Calculated properties

Formula, Symmetry, Case, Functional, Result
CdSnSeTe, "R3m, no. 160", -, MACE-MPA-0 (machine-learned potential), K_0 39 GPa
In3GaO6 (indium gallium oxide), "R3, no. 146", +1.6% equibiaxial strain in (10-10), GGA-PBEsol, lattice constant c 14.46 Å; ρ 6.968 g/cc; average distance from each atom to its closest neighbor 2.058 Å; shortest center-to-vertex distance in the In coordination polyhedron 2.116 Å; distance from indium to the furthest atom in its first coordination sphere 2.318 Å; lattice strain perpendicular to the (10-10) planes -1.393 %